DFT results

Crystal & Space group & Functional & Remark & Result & measured \\
\hline
delta-LiV$_2$O$_5$ & - & r2SCAN & - & largest atomic moment 0.35 μB; magnetisation 0.00 T; lead of parallel spins over the best other order -12 meV per magnetic atom & - \\
F6 Li2 Pb1 & P$\bar{3}$1m & r2SCAN+rVV10 & - & volume 11.0 Å³ per atom & - \\
B3 Ce1 & P2/m & PBE & - & net moment 0.00 μB per atom & - \\
Fe1 Na4 O5 & C2/m & r2SCAN+U & - & net moment 0.00 μB per atom & - \\
Gd2 S2 Te1 & Immm & r2SCAN & - & largest atomic moment 6.97 μB; magnetisation 0.00 T; lead of parallel spins over the best other order -6 meV per magnetic atom & - \\
Cu1 Lu2 O6 Ru1 & P2$_1$/c & r2SCAN & - & calculated band gap 0.40 eV & - \\
Ni1 O4 Tc1 Zn1 & Imm2 & r2SCAN+U & - & largest atomic moment 1.66 μB; magnetisation 0.00 T; lead of parallel spins over the best other order -79 meV per magnetic atom & - \\
Pd2SbTe & Fm-3m & r2SCAN & - & volume 19.9 Å³ per atom & - \\
Hg1 Mo1 O4 & I4$_1$/a & HSEsol & - & net moment 0.00 μB per atom & - \\
Ga1 I1 Te1 & Pnnm & r2SCAN & - & energy of formation -0.51 eV per atom & - \\
Cs2 F6 Tl1 Y1 & Fm$\bar{3}$m & r2SCAN & - & net moment 0.00 μB per atom & - \\
As1 Cl7 & P2$_1$/m & r2SCAN+rVV10 & - & volume 32.0 Å³ per atom & - \\
Co1 Ni5 Sn4 Ti4 & I$\bar{4}$2m & PBEsol & - & net moment 0.00 μB per atom & - \\
Cr1 F6 Nb1 & P$\bar{1}$ & r2SCAN+U & the magnetic order is undecided & largest atomic moment 3.12 μB; magnetisation 0.00 T; lead of parallel spins over the best other order -1 meV per magnetic atom & - \\
O1 V1 & R3m & r2SCAN+U & - & density 5.45 g/cm³; energy above competing phases 77 meV/atom & O1 V1 (Fm-3m): density 5.758 g/cm³ \\
Bi1 Cl6 Y1 & P$\bar{3}$ & r2SCAN+rVV10 & - & volume 24.3 Å³ per atom & - \\